DFT results

Crystal  System  Method  Remark  Segregation energy from a substitutional site in bulk Ru (negative if bound) [eV]
hcp Ru (20-21)[1-210] symmetric tilt grain boundary containing W  substituting on the most open Ru site, one solute atom per 0.72 nm²  DFT (r2SCAN)  this method missed its lab check  -0.20